Calculated properties

We ran transition-state theory on CCSD(T)//PBE0-D3(BJ) with Lindemann falloff on the gas-phase reaction CH3NCHC(CH2)OH → CH3NCHCCH + H2O (remark: the same calculation in ωB97M-V missed its lab check on main-group rates) and found that its base-10 logarithm of the reaction rate constant in s⁻¹ at 300 °C in N2 at 100 Pa is -17.6.
When the reaction Ge-S + HF → Ge-F + H-S of one molecule with one Ge-S bond in amorphous GeS2 (at one 2.25 Å bond picked for a low transition state, with the attacked Ge bonded to 4 S, and the leaving S to 2 Ge at an angle of 104° to the bond) is calculated with transition-state theory on r²SCAN+rVV10 (remark: not checked against measurements; a learned potential made the glass; other bonds change too; may be several orders of magnitude too high; the highest of 2 saddles; rough, as the saddle's unstable mode wasn't resolved; a higher saddle may lie on the way; no tunnelling or back reaction), the log10 of the rate constant in s⁻¹ from the pre-reaction complex at 25 °C is 9.4.
When the reaction Ti-O + H2O → Ti-OH + H-O of one molecule with one Ti-O bond in SrTiO3 in the amorphous state (attack on Ti with 5 O ligands, at one bond of length 1.76 Å selected for a low TS, leaving O attached to 1 Ti and 2 Sr at 96° and 141° relative to the bond) is calculated with transition-state theory on r²SCAN+rVV10 (remark: not checked against measurements; a learned potential made the glass; other bonds change too; the search is unsure in glasses with a metal; includes the molecule's move from another atom, where it may react more easily; the attacked bond doesn't fully break; no tunnelling or back reaction), the log10 of the rate constant in s⁻¹ from the pre-reaction complex at 400 °C is 12.6 and the log10 of the rate constant in s⁻¹ from the pre-reaction complex at 900 °C is 12.8.
We ran transition-state theory on ωB97M(2)//PBE0-D3(BJ) with Lindemann falloff on the gas-phase reaction CH3CHCCCH2 → CH3CCCCH + H2 (remark: the same calculation in ωB97M-V missed its lab check on main-group rates) and found that its base-10 logarithm of the reaction rate constant in s⁻¹ at 300 °C in N2 at 100 Pa is -17.8.
When the reaction Si-N + H2O → Si-OH + H-N of one molecule with one Si-N bond in non-crystalline SiBCN with 8 atom % H (represented by Si28B24N54C8H10) (single representative site, Si-N length 1.71 Å, attacked Si coordination 3 N + 1 C, leaving N coordination 1 H + 2 Si, angles at N of 114 and 128 deg to the bond) is calculated with transition-state theory on r²SCAN+rVV10 (remark: not checked against measurements; the glass is a bond-switching model; this glass's gap and easiest reactions may be those of defects; the attacked bond doesn't fully break; no tunnelling or back reaction), the log10 of the rate constant in s⁻¹ from the pre-reaction complex at 400 °C is -4.6, the log₁₀ k_eff (effective rate per bond in s⁻¹, equilibrium with 1 bar gas, 400 °C) is -6.5, the log10 of the rate constant in s⁻¹ from the pre-reaction complex at 900 °C is 2.2 and the log₁₀ k_eff (effective rate per bond in s⁻¹, equilibrium with 1 bar gas, 900 °C) is -1.5.
We ran rev-vdW-DF2 + harmonic transition-state theory on outward hopping of B atoms at the stepped (321) facet of Mo (areal density 1.8 B atoms/nm², from the strongest binding site no more than 2.15 Å below the surface to the strongest one on it) (remark: not checked against measurements) and found that its common logarithm of the first-order rate constant (s⁻¹) at 200 °C is 1.5, its common logarithm of the first-order rate constant (s⁻¹) at 300 °C is 3.5 and its common logarithm of the first-order rate constant (s⁻¹) at 400 °C is 5.0.
When the reaction Zr-O + NH3 → Zr-NH2 + H-O of one molecule with one Zr-O bond in ZrO2 in the amorphous state (for cleavage of one 2.02 Å bond selected for a low transition-state energy, where the attacked Zr has 6 O neighbors and the departing O has 3 Zr neighbors, with angles of 130° and 132° to the bond at that O) is calculated with transition-state theory on r²SCAN+rVV10 (remark: not checked against measurements; a learned potential made the glass; other bonds change too; may be several orders of magnitude too high; the search is unsure in glasses with a metal; includes the molecule's move from another atom, where it may react more easily; the attacked bond doesn't fully break; no tunnelling or back reaction), the log10 of the rate constant in s⁻¹ from the pre-reaction complex at 25 °C is 2.2.
When outward diffusion of N at the Rh(111) surface (1.8 N atoms/nm², from its most stable site up to 2.15 Å deep to that on the surface) is calculated with RPBE + harmonic transition-state theory on rescaled rev-vdW-DF2 geometries and vibrations, the common logarithm of the first-order rate constant (s⁻¹) at 200 °C is 12.6, the common logarithm of the first-order rate constant (s⁻¹) at 300 °C is 12.7 and the common logarithm of the first-order rate constant (s⁻¹) at 400 °C is 12.8.